Simulation summary

According to r2SCAN+rVV10, C12H17NO4S [P21] has a main component Vzz of the EFG tensor at N of -10.8 ×10²¹ V/m², a quadrupole asymmetry parameter for nitrogen of 0.18, an unsigned quadrupole coupling constant (QCC) of N of 5.35 MHz, a highest nuclear quadrupole resonance frequency of nitrogen of 4.25 MHz, a main component Vzz of the EFG tensor at S of 4.28 ×10²¹ V/m² and a quadrupole asymmetry parameter for sulfur of 0.52.